DFT results

With GGA-PBEsol, we obtain for the band of the symmetric C-H stretch of CH3 bonded to N (4 modes per cell) at the reacting site after the step Si-H* + HfCp(NMe2)3 → Si-Hf(C5H5)(NMe2)2* + HNMe2 on H-terminated Si(100)-(2×1) (one H per dimer atom) (1.2 nm² cell) (remark: the product may have lower forms) a ⟨d⟩ of the stretching bonds of 1.111 Å.
Calculations on the band of the symmetric Si-O stretch of OH bonded to Si (mixed with the bend of OH bonded to Si; motion of the slab's own bonds; one mode per cell) on amorphous SiO<sub>2</sub> with surface trimethylsilyloxy (2.1 nm⁻²) and OH (2.1 nm⁻²) species (1.5 nm² cell) with r2SCAN+rVV10 (remark: one small patch, and a learned potential made the glass) yield a ⟨d⟩ of the stretching bonds of 1.617 Å, a Cartesian harmonic force constant k coupling the two atoms along their bond of 28.2 eV/Å² and a share of the assigned vibration in the band of 31 %.